1. reaction Ru(hfac)2(CO)2* → Ru(CF3C(O)CC(CF3)O)(hfac)(CO)2* + H* on Ru(0001) precovered with 5.0 O per nm², 1.59 nm² cell, hfac: hexafluoroacetylacetonate: harmonic transition-state theory on r²SCAN+rVV10//rev-vdW-DF2 (remark: the same calculation in rev-vdW-DF2 missed its lab check on clean surfaces' barriers; the barrier may be too high, as the path starts above the reactants' lowest state; any barrier to entering the layer is left out; may be too fast, as any rise to the separated fragments isn't counted) log10 of the probability of reaction per impinging gas molecule at 300 °C, provided the layer does not block it 0.0